DFT results

Formula	Space group	System	Method	Remark	Result
rutile-structured TiO2 with 2 aluminum substituted for titanium and 1 missing oxygen atom per 8 formula units	-	most energetically favorable configuration examined, (101) film epitaxially constrained to the IrO2 lattice, symmetry P1, ideal rutile parent-cell axes	r2SCAN+rVV10	this method missed its lab check; r2SCAN+rVV10 missed a lab check of how strain shifts anatase's soft mode; undoped rutile TiO2 comes out much too soft	soft-mode frequency along a 275 cm-1; soft-mode frequency along b 275 cm-1; soft-mode frequency along c 130 cm-1; soft-mode share of the ionic permittivity along a 0.15; soft-mode share of the ionic permittivity along b 0.15; soft-mode share of the ionic permittivity along c 0.26
interstitial H near the interface of pseudomorphic Si0.5Ge0.5 on Si(001)	-	1.4 Å into the Si0.5Ge0.5 from interface 1, bonded to 1 Ge + 1 Si at charge +1, bonded to 1 Si at charge -1, Fermi level at the VBM of Si0.5Ge0.5, against H2 molecules	DFT (r2SCAN)	one site in one model; its depth differs with its charge; not checked against measurements	formation energy (charge +1) 1.53 eV
In-Ga-Zn oxide (amorphous, 5:1:6 metal atomic ratio)	-	O atom (bonded to 1 In and 3 Zn; 3.04 Å from the defect) at an O vacancy (charge +2; the missing O was bonded to 2 In and 2 Zn; nearest metals Zn at 2.0 Å, Zn at 2.4 Å, In at 2.4 Å, In at 2.7 Å and Zn at 3.0 Å)	DFT (r2SCAN)	such values missed their lab check; a learned potential made the glass	quadrupole coupling C_Q of ¹⁷O -2.13 MHz; field-gradient asymmetry η 0.58
a-In-Ga-O (cation ratio In:Ga = 1:2)	-	O atom (bonded to 3 Ga at 1.82 to 1.91 Å), quenched structure 1, no defects	HSE06 on r2SCAN geometries	such values missed their lab check; a learned potential made the glass	quadrupole coupling C_Q of ¹⁷O 5.86 MHz
LiRh2Ge	Fm-3m	after r2SCAN structural relaxation	r2SCAN + spin-orbit coupling + Boltzmann transport with a constant relaxation time	the same calculation in r2SCAN missed its lab check on Hall coefficients for a constant mean free path	ordinary weak-field Hall coefficient at 295 K (negative if electron-like) 2.41 ×10⁻¹⁰ m³/C
the aqueous cleavage of the Si-O bond of Si(OSiH3)2(CH3)-OSiH3 (a cluster model of a low-k organosilicate) by HF with H3O⁺	-	3 further explicit waters, etchant at 1 mol/L, its parts already together, direct path with no adduct	B3LYP-D4/C-PCM	this method missed its lab check	Gibbs energy rise at 25 °C (between the two points that set ωB97M-V's barrier) 92.1 kJ/mol
TiN(111), with a full layer of O in the places of the next N, and H on one O in three	-	O atom (in C5H14AlO; bonded to H, C and Al; donating an H bond to O) of reacted AlMe2(OiPr) (turned into C5H14AlO (with H from the slab, on O)), coverage 1.08 per nm²	RPBE ΔSCF on r2SCAN+rVV10 geometries	not checked against measurements; an idealized termination; other products may be lower; the hole is probably overscreened in this small cell	core-level O 1s binding-energy shift (relative to O bonded to C and Al in gaseous AlMe2(OiPr), after adding the adsorbate-free surface's work function) 0.31 eV
rock-salt TaC	Fm-3m	r2SCAN structure	LAK + Boltzmann transport with a constant relaxation time	the same calculation in r2SCAN missed its lab check on Hall coefficients for a constant mean free path	ordinary weak-field Hall coefficient at 295 K (negative if electron-like) -1.06 ×10⁻¹⁰ m³/C
Pca2₁ HfO2 with 3.12% Co on cation sites, compensated by vacancies on 1.56% of O sites	-	fully relaxed (zero stress), one Hf31CoO63 SQS realization, single ferroelectric domain, Voigt axes 1 ∥ long lattice vector and 3 ∥ P counted from fluorite	DFT-LDA	not checked against measurements; the gap is narrow, which makes responses unsure	piezoelectric constant e33 -1.42 C/m²; piezoelectric constant e31 -1.25 C/m²; piezoelectric constant e32 -1.43 C/m²; piezoelectric constant e15 -0.17 C/m²; piezoelectric constant e24 0.68 C/m²
In-Ga-Zn oxide (amorphous, 2:1:1 metal atomic ratio)	-	Zn atom (bonded to 5 O at 1.93 to 2.21 Å), quenched structure 5, no defects	r2SCAN with semicore states	such values missed their lab check; a learned potential made the glass	quadrupole coupling C_Q of ⁶⁷Zn -26.4 MHz
otherwise H-covered Si(110)	-	band of the symmetric Si-H stretch of SiH3 bonded to Si (one mode per cell) at the reacting site before the step SiH3* → SiH* + H2(g) (at two bonded surface atoms (Si-SiH3 and Si-H)), 1.3 nm² cell	DFT (PBEsol)	not checked against measurements; rough, from few k-points	infrared intensity (per cell, summed over both in-plane directions) 0.0 km/mol
In-Ga-Zn oxide (amorphous, 3:1:1 metal atomic ratio)	-	In atom (bonded to 6 O; to 5 O without the defect; 3.31 Å from the defect) at an O vacancy (charge +2; the missing O was bonded to 3 In and 1 Ga; nearest metals Ga at 2.1 Å, In at 2.5 Å, In at 2.5 Å, In at 2.7 Å and In at 3.3 Å)	DFT (r2SCAN)	such values missed their lab check, which had only other elements; a learned potential made the glass	quadrupole coupling C_Q of ¹¹⁵In 258 MHz; field-gradient asymmetry η 0.29
clean In2O3(111) surface of the bixbyite phase	-	reaction InCl3(NMe3)2* + 3 H* (on O) → In vacancy holding 3 H + InCl3(NMe3)2(g) at a top In atom (originally bonded to 5 O), periodic surface cell, 1.78 nm² in area	rev-vdW-DF2//r2SCAN+rVV10	not checked against measurements; a state may be metastable	desorption energy of the etch product 1.14 eV
single Cu adatom on one pseudomorphic layer of Co grown on Ru(0001)	-	-	DFT (PBEsol)	the added element's arrangement is assumed	distance to the nearest Co atom (at the easiest hop's saddle) 2.29 Å; height above the clean surface's outermost atom (at the easiest hop's saddle) 1.73 Å; Bader charge (at the easiest hop's saddle) -0.07 e; magnitude of its Hirshfeld spin moment (at the easiest hop's saddle) 0.06 μB
nitrogen substituting for oxygen in amorphous gallium zinc oxide with Ga:Zn = 5:1	-	3-fold O site, pre-defect distances 1.80/1.83 Å to Ga and 2.03 Å to Zn	DFT (r2SCAN)	a learned potential made the glass; not checked against measurements, and a related check on crystals missed; one site in one model	reaction energy of filling the O vacancy (negative if favourable) (from ½N2, charge 0 when empty and -1 when filled, Fermi level at the conduction band minimum) 0.47 eV; reaction energy of filling the O vacancy (negative if favourable) (from ½N2, charge +2 when empty and -1 when filled, Fermi level at the conduction band minimum) -0.91 eV
initially bare GaAs(110), after adsorbing 4.4 HF per nm²	-	1.35 nm² cell	r2SCAN+rVV10	from a provisional projection	mean H-As ICOHP (added H bonded to 1 As) -6.17 eV; mean H-As bond order ICOBI (added H bonded to 1 As) 0.94